KNiPS₄ in P4₂/mnm, tetragonal by r²SCAN+rVV10 => S c-axis RMS displacement at 298 K 0.166 Å, rms displacement of S perpendicular to c at 298 K 0.169 Å
HfP2Se6 in R3, at 600 K by r²SCAN+rVV10 => phonon thermal conductivity (κph) 1.3 W/(m K), phonon thermal conductivity of the isotopically pure crystal 1.3 W/(m K), κph with boundary scattering for 100 nm grains 0.95 W/(m K), phonon thermal diffusivity Dph 0.84 mm²/s, isochoric heat capacity per unit volume 1.50 MJ/(m³ K), heat-capacity-weighted anharmonic linewidth-to-frequency ratio in percent 2.8
As₂Se₂S in R3m, rhombohedral, holes by HSE06 + SOC => maximum S²σ/τ at 300 K 28 ×10¹⁰ W/(m K² s), maximum S²σ/τ at 600 K 59 ×10¹⁰ W/(m K² s), maximum S²σ/τ at 900 K 83 ×10¹⁰ W/(m K² s)
AuGa₅Te₈ in C2, monoclinic by HSE06 + SOC => undoped Seebeck coefficient at 300 K -302 uV/K, undoped Seebeck coefficient at 600 K -205 uV/K, undoped Seebeck coefficient at 900 K -156 uV/K
CaAl₂P₂ in P6₃/mmc, hexagonal, for T = 300 K by r²SCAN => phonon thermal conductivity (κph) 16 W/(m K), phonon thermal conductivity of the isotopically pure crystal 17 W/(m K), κph with boundary scattering for 100 nm grains 10 W/(m K), phonon thermal diffusivity Dph 9.6 mm²/s, isochoric heat capacity per unit volume 1.69 MJ/(m³ K), heat-capacity-weighted anharmonic linewidth-to-frequency ratio in percent 0.65
PtGaCrO₆ in P4₂nm, tetragonal, for T = 300 K by r²SCAN (remark: metallic, and in good metals electrons carry most of the heat; the lattice part leaves out scattering by electrons, so may be too high) => κL along a in a single 100 nm grain 11 W/(m K), κL along b in a single 100 nm grain 11 W/(m K), single-grain lattice thermal conductivity κl (c axis, 100 nm grain) 12 W/(m K)
SrLaAsTe in R3m, rhombohedral by r²SCAN+rVV10 and r²SCAN => highest thickness-shear piezoelectric coupling K² 0.4 %, largest thin-film piezoelectric coefficient e31,f 0.18 C m⁻², maximum energy harvesting figure of merit 0.23 GPa
Cu₂GaAlSe₂S₂ in C2, monoclinic by r²SCAN (remark: without LO-TO splitting) => ω_max(Γ) 417 cm-1
BaSr2AlO4F in I4/mcm by r²SCAN => max. polar LO freq. 796 cm-1
LaPdAg₂ in Cmcm, orthorhombic by r²SCAN => ωp 3.7 eV, rms Fermi velocity 0.53 ×10⁶ m/s, logarithmic average phonon frequency ω_log 8.2 meV, coupling-weighted RMS phonon energy 10 meV, electron-phonon coupling constant λ times mean square phonon energy 31 meV², median phonon energy weighted by α²F(ω)/ω 9.2 meV
L-SbOF by r²SCAN+rVV10 => average phonon frequency of the Sb atoms 161 cm-1, average phonon frequency of the O atoms 428 cm-1, average phonon frequency of the F atoms 255 cm-1
Ce₂AuP₂O in P1̄, triclinic, for T = 300 K by r²SCAN => median speed of the phonons responsible for heat conduction along the hardest heat-flow direction 1.3 km/s, median relaxation time of heat-carrying phonons along the lowest-κ direction 22 ps